First-principles data

transition-state theory on optB88-vdW//r2SCAN+rVV10 gives the reaction [C4H9S]* + W(CO)6 → [C4H9S]W(CO)5* + CO at a full inhibitor layer of butanethiol (bound by BuSH → C4H9S* + ½ H2; 5.6 per nm²), less one molecule per cell, on bare TiN(100) (1.78 nm² cell, gas at 10 Pa) (remark: not checked against measurements; a higher saddle may lie on the way; an unconfirmed saddle; other bonds change too; the reference layer relaxed to a lower form; with estimated vibrations) a log10(k_rev/s⁻¹) at 250 °C of 5.3.
transition-state theory on optB88-vdW//r2SCAN+rVV10 predicts that the reaction O-H* + Si3H8 → O-SiH(SiH3)2* + H2 on amorphous Al2O3 with 7.2 OH per nm² (1.11 nm² cell, gas at 10 Pa) (remark: r2SCAN+rVV10 missed its lab check on sticking probabilities; a higher saddle may lie on the way; one patch of a glass that a learned potential made; other bonds change too; the slab has a lower form) has a log10(k_rev/s⁻¹) at 250 °C of 0.1 and a decadic logarithm of the reaction probability per incident molecule at 250 °C of -6.9.
transition-state theory on rev-vdW-DF2//r2SCAN+rVV10 gives the reaction MoCl5 → MoCl5* (between the inhibitors) at a full inhibitor layer of hexanethiol (bound by HexSH → C6H13S* + ½ H2; 6.1 per nm²), less one molecule per cell, on clean tungsten (110) surface (supercell area 1.48 nm², p_gas = 10 Pa) (remark: not checked against measurements; each molecule is taken to wait as the bound ion; from a constrained structure, not a true saddle; the inhibitors move aside, over an unknown barrier; the reference layer relaxed to a lower form; the top may be a constrained point on the way into the layer; with estimated vibrations) a log10(k_rev/s⁻¹) at 400 °C of -12.2 and a decadic logarithm of the reaction probability per incident molecule at 400 °C of -5.9.
transition-state theory on rev-vdW-DF2//r2SCAN+rVV10 predicts that the reaction CoCp(CO)2 → Co(C5H5)(CO)* + CO* (CoCp(CO)2 = dicarbonyl(cyclopentadienyl)cobalt) at a full inhibitor layer of (dimethylamino)trimethylsilane (bound by SiMe3(NMe2) → SiC5H14N* + ½ H2; 1.9 per nm²), less one molecule per cell, on clean ruthenium (0001) surface (supercell area 1.57 nm², p_gas = 10 Pa) (remark: not checked against measurements; its electronic state is in doubt; with estimated vibrations) has a log10(k_rev/s⁻¹) at 250 °C of 10.0.
transition-state theory on r2SCAN+rVV10 predicts that the reaction O-H* + WCl5 → O-WCl4* + HCl on OH-terminated amorphous HfO2 (6.7 OH nm⁻²) (supercell area 1.19 nm², p_gas = 10 Pa) (remark: this method missed its lab check on sticking probabilities; a higher saddle may lie on the way; one patch of a glass that a learned potential made; other bonds change too; the saddle may be that of another motion; with estimated vibrations) has a log10(k_rev/s⁻¹) at 250 °C of 12.6 and a decadic logarithm of the reaction probability per incident molecule at 250 °C of 0.0.
transition-state theory on r2SCAN+rVV10 predicts that the reaction MoCl5 → MoCl5* (between the inhibitors) at a full inhibitor layer of 1-octanethiol (bound by OctSH → C8H17S* + ½ H2; 5.9 per nm²), less one molecule per cell, on clean molybdenum (110) surface (supercell area 1.54 nm², p_gas = 10 Pa) (remark: not checked against measurements; each molecule is taken to wait as the bound ion; from a constrained structure, not a true saddle; the inhibitors move aside, over an unknown barrier; the reference layer relaxed to a lower form; the top may be a constrained point on the way into the layer; with estimated vibrations) has a log10(k_rev/s⁻¹) at 400 °C of -15.1 and a decadic logarithm of the reaction probability per incident molecule at 400 °C of -2.1.
transition-state theory on r2SCAN+rVV10 predicts that the reaction HfCp(NMe2)3 → C11H22HfN3* + H* (by C-H scission; HfCp(NMe2)3 = (cyclopentadienyl)tris(dimethylamido)hafnium) at a full inhibitor layer of methanethiol (bound by MeSH → CH3S* + ½ H2; 6.1 per nm²) on clean copper (111) surface (supercell area 1.48 nm², p_gas = 10 Pa) (remark: not checked against measurements; other bonds change too; the inhibitors move aside, over an unknown barrier; with estimated vibrations) has a log10(k_rev/s⁻¹) at 250 °C of 4.8.